Simulation summary

Calculations on C incorporated on the S sublattice (site 1 of 3) in GeS₂ (Fdd2) (substituted fraction x = 1/24) with SOGGA11 (remark: doubtful: it includes the strain energy of another functional's geometry) yield a substitution energy of 4.36 eV.

Calculations on V₂MoFe (Pmma) with r²SCAN (remark: doubtful) yield a volume of 13.5 Å³ per atom.

With HSE06, we obtain for the (110) surface of Cd2OSe (I-42d) (7.9 Å film) an ionization energy of 6.11 eV.

Calculations on P incorporated on the Te sublattice in Cs₂PbTe₂ (C2/c) (substituted fraction x = 1/12) with r²SCAN yield a net spin moment of the cell of 1 μB and a largest spin moment on one atom of 0.220 μB.

Calculations on MgLa₃Y₂ (P4/mmm) with LDA yield a density of states within about 0.2 eV of the Fermi level of 1.404 states/eV per atom.

Calculations on a neutral Pt-on-Sb antisite in LiMgPtSb (F-43m) (32-atom cell, from the pure elements) with GGA-PBEsol yield a formation energy of -0.20 eV.

Calculations on Pb incorporated on the Ag sublattice in Mg₅RhAg (P4/mmm) (substituted fraction x = 1/4) with PBEsol+DMFT yield a largest lasting moment of a d shell in the paramagnet of 0.020 μB and a largest instantaneous moment of a d shell of 0.839 μB.

With HSE12, we obtain for MAX-phase Ti₂GaC a density of states within about 0.4 eV of the Fermi level of 0.230 states/eV per atom.

Calculations on the (110) surface of MgZrZn2 (Fm-3m) (11.5 Å film) with HSE06 yield a calculated band gap of 0.00 eV.

With GAM, we obtain for Ni incorporated on the Pt sublattice (site 2 of 2) in FeRh₅Pt₄ (P4/mmm) (25% Ni substitution) (remark: not the ground state) a density of states within about 0.4 eV of the Fermi level of 1.445 states/eV per atom, a spin polarisation near the Fermi level of -18.76 %, a net spin moment of the cell of 8.392 μB and a largest spin moment on one atom of 3.222 μB.

Calculations on CsRbLa₂O₄ (P6̄m2) with r²SCAN yield a formation energy of -2.82 eV per atom.

With HSE06, we obtain for the CuBi₃O₆(110) surface (P2/m) (9.5 Å thick film) an ionization energy of 5.98 eV.

With HSE06, we obtain for Bi substituting for Se (next to 6 Pb) in Pb4SnS3Se2 (Cm) (1 in 6) a calculated widest gap near the Fermi level of 0.335 eV and a calculated gap between filled and empty levels of 0.000 eV.

Calculations on As incorporated on the Si sublattice in SrRhGeSi₂ (I4mm) (substituted fraction x = 1/10) with HSE06 yield a density of states within about 0.4 eV of the Fermi level of 0.287 states/eV per atom.

With GGA-PBEsol, we obtain for the Cs₂RhF₄Cl₂(100) surface (I4/mmm) (13.8 Å thick film) a largest spin moment on one atom of 0.628 μB.

Calculations on As incorporated on the Sn sublattice in cubic Ca₂Sn (substituted fraction x = 1/8) with HSE06 yield a calculated gap between filled and empty levels of 0.000 eV.

With GGA-PBEsol, we obtain for the Co₄Pt₄Ni(100) surface (I4/mmm) (7.9 Å thick film) a work function of 4.98 eV.

With GGA-PBEsol, we obtain for a neutral Bi interstitial in Na2LaBiTe4 (P2/m) (32-atom cell, from the pure elements) a formation energy of 2.17 eV.

With GGA-PBEsol, we obtain for Fe₃Co₂Ni₇ (C2) a formation energy of -0.06 eV per atom.

With r²SCAN, we obtain for Mo incorporated on the Co sublattice in Co₂AlSi₂ (P3̄m1) (substituted fraction x = 1/12) a lattice constant a of 3.928 Å, a lattice constant c of 4.641 Å, a mean distance from the doped site to its 11 nearest neighbours of 2.577 Å and a change in volume per atom of 3.080 %.

With HISS+SOC, we obtain for the Fr₂NiCl₆(110) surface (Fm3̄m) (14.5 Å thick film) an ionization energy of 8.08 eV.

With rev-vdW-DF2, we obtain for Ca₄BiSb₃Se₈F₄ (I4mm) a volume of 23.0 Å³ per atom.

With HSE06, we obtain for the CaZnSi(112̄0) surface (P6₃/mmc) (10.4 Å thick film) a calculated smallest direct gap of 0.808 eV.

Calculations on the NbIr₂(001) surface (I4₁/amd) (6.0 Å thick film) with v2-sregTM yield a calculated band gap of 0.00 eV.

Calculations on Pd incorporated on the Si sublattice in MnP-type PtSi (substituted fraction x = 1/16) with HSE06 yield a density of states within about 0.4 eV of the Fermi level of 0.175 states/eV per atom.

With r²SCAN, we obtain for a neutral Ti-on-Sc antisite in ScTi2Ir9 (P4/mmm) (48-atom cell) a mean outward shift of the defect site's first shell of neighbours of -0.041 Å and a largest shift of a host atom of 0.044 Å.

Calculations on Cr substituting for Sb (3-fold site) in Sb2AsS2 (C2/m) (1 in 12) with GGA-PBEsol yield a net spin moment of the cell of 3 μB and a largest spin moment on one atom of 3.466 μB.

With SevenNet-l3i5 (machine-learned potential), we obtain for Sn incorporated on the In sublattice in WPt₆In (P4/mmm) (substituted fraction x = 1/4) a substitution energy of 0.25 eV.

Calculations on Mn incorporated on the Co sublattice in CoCu₂Al₂ (I4mm) (substituted fraction x = 1/5) with HSE06 (remark: doubtful: it includes the strain energy of another functional's geometry) yield a substitution energy of 0.53 eV.

Calculations on Sc₃Fe₈Ga (R3m) with GGA-PBEsol yield a lattice constant a of 4.789 Å and a lattice constant c of 23.54 Å.

With r²SCAN, we obtain for the (11-20) surface of HfTi3C2As2 (P3m1) (4.8 Å film) a surface energy of 2.13 J/m².

Calculations on the (10-10) surface of Pd3Ni3Ge2Si (P-62m) (21.5 Å film) with N12 yield a work function of 4.29 eV.